DFT results

r2SCAN+rVV10 run on GdLuI6 (No. 146) (remark: the magnetic order is undecided) finished: net magnetic moment μ = 0.9 μB/atom
HSE06 with spin-orbit coupling where it matters, averaged at 300 K, over all directions run on iridarsenite (IrAs2) (No. 14) finished: average effective mass of holes with the HSE06 hybrid functional = 0.42 mₑ
RPBE run on Zr2TiN3 (010) (No. 71) finished: RPBE Ead(CO) = -0.61 eV
r2SCAN meta-GGA run on K2Ge2Si2O7 (No. 164) finished: incompressibility = 64 GPa
HSE06 hybrid DFT run on Tl2BiSbTe4 (No. 10) finished: theoretical energy band gap = 0.5 eV
the study of a defect (r2SCAN+rVV10, against HSE06's band edges) run on AgGaTeS (No. 9), lithium-for-gallium substitution finished: ΔEf of the defect at midgap under optimal growth conditions for its formation = 1.35 eV
the study of a defect (r2SCAN, against HSE06's band edges) run on GaNb3O9 (No. 26), cobalt in an interstitial position finished: ΔEf of the defect at midgap under optimal growth conditions for its formation = -2.02 eV, midgap interstitial formation energy E_form relative to the elemental phase = -2.02 eV
the study of adsorption in HSE06+D4 (starting from r2SCAN's structures) run on Sr3CaO4 (201) (No. 65) finished: ΔE_ads of F (HSE06-D4) = 0.738 eV
r2SCAN meta-GGA run on Ti6BN3 (No. 11) finished: elastic shear modulus = 116 GPa, tensile modulus = 293 GPa
HSE06 hybrid DFT run on NaSi2N3 (No. 36) finished: enthalpy of formation = -1.1 eV per atom
an optimally tuned hybrid (PBE-based) run on C6O2F4 (No. 14) finished: theoretical smallest vertical gap minus fundamental gap at the optimally tuned hybrid level = 0.05 eV, SR exact-exchange weight from optimal tuning = 45.5 %, Wannier function spread (tuning orbital) = 3.25 Å²
r2SCAN meta-GGA run on Zr4AgIn3 (No. 139) finished: net magnetic moment μ = 0.0 μB/atom
r2SCAN meta-GGA run on Zr12AgAl3 (P4/mmm) finished: incompressibility = 102 GPa
r2SCAN meta-GGA run on PdAl2 (No. 225), hydrogen in an interstitial position finished: interstitial hydrogen binding energy = -0.64 eV, lattice volume expansion due to a single hydrogen interstitial = 3.3 Å3, ΔM_tot of the cell on adding one H atom = 0.00 Bohr magnetons
r2SCAN+rVV10 run on LaCuI (001) (No. 12) finished: specific surface energy = 0.1 J/m^2
r2SCAN meta-GGA run on GdZrNi2As2 (P-3m1) finished: average surface energy of the equilibrium crystal shape = 1.408 J/m^2, particle flatness (Wulff model) = 1.02, degree of elongation of the equilibrium particle shape = 1, equilibrium crystal shape (ECS) sphericity Ψ = 0.96, formation energy E_f of 5 nm NPs = -0.856 eV per atom
r2SCAN meta-GGA run on Al12Si (321) (No. 204) finished: specific surface energy = 0.9 J/m^2
r2SCAN meta-GGA run on Mn3Ge5Br16 (C2/m) (remark: the magnetic order is undecided) finished: net magnetic moment μ = 0.2 μB/atom
derived from HSE06, and from the study of doping limits (r2SCAN, against HSE06's band edges) run on Ge4Se3S (No. 31) finished: width of the Fermi-level window between the doping limits = 0.47 eV
r2SCAN, harmonic run on Ti3Mn (Immm) finished: minimum optical phonon frequency at q = 0 (r2SCAN, imaginary given as negative) = 89 cm⁻¹, r2SCAN maximum zone-center phonon frequency without the nonanalytic correction = 281 cm⁻¹, minimum r2SCAN phonon frequency at cell-doubling zone-boundary points (negative if imaginary) = 53 cm⁻¹, frequency of the most unstable phonon mode from r2SCAN (negative, or 0 if all modes are stable) = 0 cm⁻¹, maximum phonon frequency (r2SCAN) = 317 cm⁻¹, average phonon frequency ⟨ω⟩ calculated with r2SCAN = 209 cm⁻¹
r2SCAN meta-GGA run on V12Ni (No. 166) (remark: the magnetic order is undecided) finished: net magnetic moment μ = 0.1 μB/atom
r2SCAN meta-GGA run on Zr5BN4 (No. 166) finished: incompressibility = 237 GPa
r2SCAN meta-GGA run on ErPt2Si (201) (No. 62) finished: work function φ = 4.2 eV
r2SCAN+rVV10 run on Cs8K8Pb15RhCl48 (P-1) finished: density = 4.07 g cm⁻³, energy relative to competing phases = 44 meV atom⁻¹, E_coh = 3.37 eV per atom